Computed values

| Formula | Space group | Case | Method | Remark | Shortest O-Ta distance [Å] | Shortest O-Ti distance [Å] | Shortest O-N distance [Å] | Distance of O from the nearest ideal N site (a vacated one) [Å] |
|---|---|---|---|---|---|---|---|---|
| TaTiN₂ | I4₁/amd, tetragonal | O bound to the N vacancy, O with 3 Ta + 3 Ti + 2 N neighbours | r2SCAN meta-GGA | the real crystal is probably full of vacancies, unlike this ideal one | 2.29 | 2.32 | 2.96 | 0.05 |